Simulation summary

* titanium tin antimonide Ti6Sn2Sb (#189): r²SCAN Vzz(Sn) 13.4 ×10²¹ V/m², tin electric field gradient (EFG) asymmetry parameter 0.00, Vzz(Sb) -7.04 ×10²¹ V/m², antimony electric field gradient (EFG) asymmetry parameter 0.00, unsigned quadrupole coupling constant (QCC) of Sb 92.4 MHz, highest ν_NQR(Sb) 27.7 MHz
* calcium palladium silicide Ca2PdSi (#38): r²SCAN spectral extent of optical hyperbolicity 0.22 eV, mean interband ε″ (800–2500 nm) 10
* W2CoIr9 intermetallic (#123): r²SCAN mean Bader charge on tungsten atoms 1.38 e, mean Bader charge on cobalt atoms 0.64 e, mean Bader charge on iridium atoms -0.38 e
* lithium gadolinium bromide LiGdBr4 (#88): r²SCAN+rVV10 valence-band hole effective mass within the ab plane 4.5 m_e, hole eff. mass (c direction) 1.1 m_e